First-principles data

rhombohedral ordered Cd0.5Zn0.5S (R3m) by Stillinger-Weber (force field) -> isotropic shear modulus μ (Hill approximation) 38.47 GPa, isotropic Young's modulus in the Voigt–Reuss–Hill (VRH) scheme 99.32 GPa, elastic stiffness c11 139.1 GPa, elastic stiffness c12 51.79 GPa, elastic stiffness c13 48.92 GPa, elastic stiffness c33 135.2 GPa
trigonal Hg2 S3 Se1 Zn2 (P3m1) by DFT (PBE) -> isotropic shear modulus μ (Hill approximation) 20.22 GPa, isotropic Young's modulus in the Voigt–Reuss–Hill (VRH) scheme 53.91 GPa, elastic stiffness c11 76.25 GPa, elastic stiffness c12 40.40 GPa, elastic stiffness c13 36.83 GPa, elastic stiffness c33 108.6 GPa
cubic Ga1 Li1 Mg2 (Fm-3m) by MACE-MPA-0 (machine-learned potential) -> isotropic shear modulus μ (Hill approximation) 17.14 GPa, isotropic Young's modulus in the Voigt–Reuss–Hill (VRH) scheme 43.71 GPa, elastic stiffness c11 39.04 GPa, elastic stiffness c12 29.08 GPa, elastic stiffness c44 36.58 GPa, ν_VRH 0.275
trigonal Cd1 Hg5 S3 Te3 (P3m1) by PET-OMAD-S (machine-learned potential) -> isotropic shear modulus μ (Hill approximation) 13.32 GPa, isotropic Young's modulus in the Voigt–Reuss–Hill (VRH) scheme 36.48 GPa, elastic stiffness c11 63.76 GPa, elastic stiffness c12 39.44 GPa, elastic stiffness c13 32.89 GPa, elastic stiffness c33 79.90 GPa
monoclinic C4 Hf3 N1 Zr2 (Cm) by PET-OMat-S (machine-learned potential) -> isotropic shear modulus μ (Hill approximation) 170.3 GPa, isotropic Young's modulus in the Voigt–Reuss–Hill (VRH) scheme 410.6 GPa, ν_VRH 0.206, polycrystalline longitudinal elastic wave velocity v_l 6.681 km s⁻¹, transverse sound velocity v_t of the polycrystalline aggregate 4.067 km s⁻¹, Debye temperature from elastic constants 575.1 K
hexagonal C1 Si1 (P-6m2) by non-SCC DFTB (tight binding) (remark: doubtful: the cell is unstable against strain in DFT) -> isotropic shear modulus μ (Hill approximation) 181.5 GPa, isotropic Young's modulus in the Voigt–Reuss–Hill (VRH) scheme 483.6 GPa, ν_VRH 0.332, polycrystalline longitudinal elastic wave velocity v_l 15.88 km s⁻¹, transverse sound velocity v_t of the polycrystalline aggregate 7.963 km s⁻¹, Debye temperature from elastic constants 1174 K; vs lab value: C1 Si1 (phase not stated): shear modulus 170 GPa (ceramic, sintered plate, average of nine points, ultrasonic pulse-echo), Poisson's ratio 0.17 (single crystal), longitudinal speed of sound 13.06 km/s (approximate), transverse speed of sound 7.54 km/s (ceramic, armour-grade tile, density 3.152 g/cm3, ultrasonic), Debye temperature 1200 K (298 K); C1 Si1 (α, P63mc): Young's modulus 410 GPa (ceramic)
ScAuSTe (Pmm2) by DFT (PBEsol) -> isotropic shear modulus μ (Hill approximation) 28.29 GPa, isotropic Young's modulus in the Voigt–Reuss–Hill (VRH) scheme 70.01 GPa, ν_VRH 0.237, polycrystalline longitudinal elastic wave velocity v_l 3.304 km s⁻¹, transverse sound velocity v_t of the polycrystalline aggregate 1.940 km s⁻¹, Debye temperature from elastic constants 227.9 K
tetragonal Al12 Mo1 Ta1 Ti2 (P4/mmm) by PET-OMat-S (machine-learned potential) -> isotropic shear modulus μ (Hill approximation) 82.15 GPa, isotropic Young's modulus in the Voigt–Reuss–Hill (VRH) scheme 199.2 GPa, elastic stiffness c11 187.7 GPa, elastic stiffness c12 98.57 GPa, elastic stiffness c13 57.33 GPa, elastic stiffness c33 236.2 GPa
monoclinic Cd1 Ga4 O8 Zn1 (C2/m) by GFN1-xTB (tight binding) -> isotropic shear modulus μ (Hill approximation) 37.36 GPa, isotropic Young's modulus in the Voigt–Reuss–Hill (VRH) scheme 99.33 GPa
K2S (Fm-3m) by PET-OMat-S (machine-learned potential) -> isotropic shear modulus μ (Hill approximation) 8.63 GPa, isotropic Young's modulus in the Voigt–Reuss–Hill (VRH) scheme 22.57 GPa, elastic stiffness c11 33.88 GPa, elastic stiffness c12 12.46 GPa, elastic stiffness c44 7.46 GPa
Zn2C (Fm-3m) by DFT-LDA -> isotropic shear modulus μ (Hill approximation) 90.73 GPa, isotropic Young's modulus in the Voigt–Reuss–Hill (VRH) scheme 229.7 GPa, elastic stiffness c11 333.1 GPa, elastic stiffness c12 78.45 GPa, elastic stiffness c44 72.12 GPa
orthorhombic As3 In6 P1 Sb2 (Pmm2) by PET-MAD-S 1.6+D3(BJ) (machine-learned potential) -> isotropic shear modulus μ (Hill approximation) 24.35 GPa, isotropic Young's modulus in the Voigt–Reuss–Hill (VRH) scheme 63.60 GPa, ν_VRH 0.306, Vickers hardness predicted by an empirical model 3.677 GPa, polycrystalline longitudinal elastic wave velocity v_l 3.953 km s⁻¹, transverse sound velocity v_t of the polycrystalline aggregate 2.091 km s⁻¹
cubic Ni1 P1 Sc1 (F-43m) by DFT-LDA -> isotropic shear modulus μ (Hill approximation) 86.37 GPa, isotropic Young's modulus in the Voigt–Reuss–Hill (VRH) scheme 219.4 GPa, elastic stiffness c11 266.0 GPa, elastic stiffness c12 105.8 GPa, elastic stiffness c44 90.83 GPa
orthorhombic As2 Ga3 P1 (Imm2), with the lattice vectors of In3PAs2 by DFT-LDA (remark: doubtful) -> isotropic shear modulus μ (Hill approximation) 32.58 GPa, isotropic Young's modulus in the Voigt–Reuss–Hill (VRH) scheme 65.41 GPa, ν_VRH 0.004, polycrystalline longitudinal elastic wave velocity v_l 4.013 km s⁻¹, transverse sound velocity v_t of the polycrystalline aggregate 2.832 km s⁻¹, Debye temperature from elastic constants 306.5 K
tetragonal ordered Ge0.2Si0.8C (I-4m2), with the lattice vectors of PbSi4C5 by DFT (PBEsol) -> isotropic shear modulus μ (Hill approximation) 159.4 GPa, isotropic Young's modulus in the Voigt–Reuss–Hill (VRH) scheme 351.1 GPa, elastic stiffness c11 386.9 GPa, elastic stiffness c12 -9.62 GPa, elastic stiffness c13 64.10 GPa
Pt4Zn3Sn3 (P2/m) by PET-OMAD-S (machine-learned potential) -> isotropic shear modulus μ (Hill approximation) 36.19 GPa, isotropic Young's modulus in the Voigt–Reuss–Hill (VRH) scheme 99.39 GPa
monoclinic B4 N6 Sc1 Y1 (Cm) by PET-OMAD-S (machine-learned potential) -> isotropic shear modulus μ (Hill approximation) 103.6 GPa, isotropic Young's modulus in the Voigt–Reuss–Hill (VRH) scheme 266.4 GPa, ν_VRH 0.286, polycrystalline longitudinal elastic wave velocity v_l 8.794 km s⁻¹, transverse sound velocity v_t of the polycrystalline aggregate 4.816 km s⁻¹, Debye temperature from elastic constants 796.4 K
ScIn3C3 (P63/mmc) by PET-OMat-S (machine-learned potential) -> isotropic shear modulus μ (Hill approximation) 62.03 GPa, isotropic Young's modulus in the Voigt–Reuss–Hill (VRH) scheme 155.8 GPa, elastic stiffness c11 225.4 GPa, elastic stiffness c12 98.89 GPa, elastic stiffness c13 46.97 GPa, elastic stiffness c33 155.0 GPa
orthorhombic In1 N3 Sc1 Y1 (Imm2) by SevenNet-0 (machine-learned potential) -> isotropic shear modulus μ (Hill approximation) 79.71 GPa, isotropic Young's modulus in the Voigt–Reuss–Hill (VRH) scheme 206.1 GPa, ν_VRH 0.293, polycrystalline longitudinal elastic wave velocity v_l 6.673 km s⁻¹, transverse sound velocity v_t of the polycrystalline aggregate 3.611 km s⁻¹, Debye temperature from elastic constants 508.2 K
HfZrTi3N5 (Imm2) by PET-OMat-S (machine-learned potential) -> isotropic shear modulus μ (Hill approximation) 143.2 GPa, isotropic Young's modulus in the Voigt–Reuss–Hill (VRH) scheme 361.6 GPa
tetragonal ordered InP0.25Sb0.75 (P-4m2) by SevenNet-l3i5 (machine-learned potential) -> isotropic shear modulus μ (Hill approximation) 15.72 GPa, isotropic Young's modulus in the Voigt–Reuss–Hill (VRH) scheme 41.86 GPa, elastic stiffness c11 63.33 GPa, elastic stiffness c12 25.67 GPa, elastic stiffness c13 33.75 GPa, elastic stiffness c33 60.47 GPa
trigonal Co1 Cu1 Fe1 (P3m1) by MACE-MPA-0 (machine-learned potential) -> isotropic shear modulus μ (Hill approximation) 54.27 GPa, isotropic Young's modulus in the Voigt–Reuss–Hill (VRH) scheme 145.0 GPa, elastic stiffness c11 256.4 GPa, elastic stiffness c12 113.9 GPa, elastic stiffness c13 82.43 GPa, elastic stiffness c33 261.2 GPa
monoclinic Ge1 Pb1 Si10 (Cm) by PET-OMat-S (machine-learned potential) -> isotropic shear modulus μ (Hill approximation) 48.01 GPa, isotropic Young's modulus in the Voigt–Reuss–Hill (VRH) scheme 118.8 GPa, ν_VRH 0.237, polycrystalline longitudinal elastic wave velocity v_l 6.293 km s⁻¹, transverse sound velocity v_t of the polycrystalline aggregate 3.693 km s⁻¹, Debye temperature from elastic constants 434.7 K
rhombohedral N4 P1 Sc5 (R-3m) by MACE-MPA-0 (machine-learned potential) -> isotropic shear modulus μ (Hill approximation) 116.5 GPa, isotropic Young's modulus in the Voigt–Reuss–Hill (VRH) scheme 282.3 GPa, elastic stiffness c11 312.4 GPa, elastic stiffness c12 75.41 GPa, elastic stiffness c13 94.79 GPa, elastic stiffness c33 314.6 GPa
zinc-blende GaP (F-43m) by DFT (PBE) -> isotropic shear modulus μ (Hill approximation) 51.20 GPa, isotropic Young's modulus in the Voigt–Reuss–Hill (VRH) scheme 125.6 GPa, elastic stiffness c11 125.0 GPa, elastic stiffness c12 52.34 GPa, elastic stiffness c44 64.43 GPa; vs lab value: shear modulus 56.5 GPa, Young's modulus 142.9 GPa (zincblende, isotropic polycrystal average), C11 141.2 GPa (single crystal, 300 K), C12 62.5 GPa (cubic, single crystal), C44 70.47 GPa (zincblende, single crystal, 300 K, n-type, 1-8e16 cm-3)
Ca2TiGeO6 (R3) by MACE-MPA-0 (machine-learned potential) -> isotropic shear modulus μ (Hill approximation) 58.24 GPa, isotropic Young's modulus in the Voigt–Reuss–Hill (VRH) scheme 152.8 GPa, elastic stiffness c11 258.7 GPa, elastic stiffness c12 120.0 GPa, elastic stiffness c13 67.38 GPa, elastic stiffness c33 209.0 GPa
Sn2GeSi5 (Cm) by MACE-MPA-0 (machine-learned potential) -> isotropic shear modulus μ (Hill approximation) 29.07 GPa, isotropic Young's modulus in the Voigt–Reuss–Hill (VRH) scheme 76.31 GPa
KSr2AsCl2 (P-6m2) by MACE-MPA-0 (machine-learned potential) -> isotropic shear modulus μ (Hill approximation) 11.18 GPa, isotropic Young's modulus in the Voigt–Reuss–Hill (VRH) scheme 28.72 GPa, elastic stiffness c11 44.41 GPa, elastic stiffness c12 22.46 GPa, elastic stiffness c13 5.87 GPa, elastic stiffness c33 44.34 GPa
tetragonal ordered Cd0.8Zn0.2O (I4/m) by MACE-MPA-0 (machine-learned potential) -> isotropic shear modulus μ (Hill approximation) 46.50 GPa, isotropic Young's modulus in the Voigt–Reuss–Hill (VRH) scheme 124.6 GPa, elastic stiffness c11 188.8 GPa, elastic stiffness c12 101.1 GPa, elastic stiffness c13 99.00 GPa, elastic stiffness c33 187.0 GPa
CaAl2ZrO6 (P4/mmm) by MACE-MPA-0+D3(BJ) (machine-learned potential) -> isotropic shear modulus μ (Hill approximation) 137.5 GPa, isotropic Young's modulus in the Voigt–Reuss–Hill (VRH) scheme 335.7 GPa, elastic stiffness c11 372.1 GPa, elastic stiffness c12 118.2 GPa, elastic stiffness c13 109.8 GPa, elastic stiffness c33 383.2 GPa
rhombohedral ordered Ge0.1Si0.9 (R3m) by SevenNet-0 (machine-learned potential) -> isotropic shear modulus μ (Hill approximation) 45.74 GPa, isotropic Young's modulus in the Voigt–Reuss–Hill (VRH) scheme 117.5 GPa, elastic stiffness c11 156.5 GPa, elastic stiffness c12 61.39 GPa, elastic stiffness c13 56.34 GPa, elastic stiffness c33 156.7 GPa
B1 AgCl by GFN1-xTB (tight binding) -> isotropic shear modulus μ (Hill approximation) 8.88 GPa, isotropic Young's modulus in the Voigt–Reuss–Hill (VRH) scheme 25.44 GPa, elastic stiffness c11 105.2 GPa, elastic stiffness c12 42.25 GPa, elastic stiffness c44 2.36 GPa; vs lab value: shear modulus 8.1 GPa (rock salt, 300 K, Hill average of single-crystal constants, ultrasonic pulse), Young's modulus 20 GPa, C11 60.1 GPa (single crystal, 293 K, ultrasonic), C12 36.2 GPa (single crystal, 293 K, ultrasonic), C44 6.16 GPa (rock-salt, single crystal, 300 K)